Computed values

crystal & space group & case & method & result \\
\hline
Al₃CoO₆ & Cm, #8 & - & r2SCAN meta-GGA & theoretical density 4.20 g/cc; formation energy ΔEcp relative to the most competing phases 56 meV/atom; atomization energy per atom 6.01 eV per atom \\
W₄NiS₈ & P6₃mc, #186 & elements: metals & r2SCAN meta-GGA & formation energy E_f of the most favorable swap defect between two different elements 6.07 eV \\
V₃InCd₂Ag₂O₁₂ & Cc, #9 & - & HSE06 hybrid DFT & calculated electronic band gap 3.5 eV \\
HfLi₂I₆ & R3̄, #148 & - & HSE06+D3 & ΔEf -1.2 eV per atom \\